Calculated properties

Calculations on LaRuSbO6 (space group P312) with HSE06 hybrid DFT yield a theoretical Eg of 1.99 eV.
With HSE06 hybrid DFT, we obtain for TlPu₂S₆ (space group Immm, #71) a theoretical Eg of 0.27 eV.
With HSE06 hybrid DFT, we obtain for Na₄NiCo₃O₈ (space group R-3m, #166) a theoretical Eg of 0.74 eV.
With HSE06 hybrid DFT, we obtain for K₃Ag₂CrF₉ (space group P-3m1, #164) a theoretical Eg of 0.23 eV.
Calculations on Rb₂Sc₂UTe₆ (space group C2/m, #12) with HSE06 hybrid DFT yield a theoretical Eg of 1.80 eV.
Calculations on RbLi4Ag3F12 (space group Im-3) with HSE06 hybrid DFT yield a theoretical Eg of 0.12 eV.
Calculations on SrCu₃Rh₄O₁₂ (space group Im-3, #204) with HSE06 hybrid DFT yield a theoretical Eg of 0.14 eV.
With HSE06 hybrid DFT, we obtain for Ca₆N₃Se (space group P2₁/m, #11) a theoretical Eg of 1.17 eV.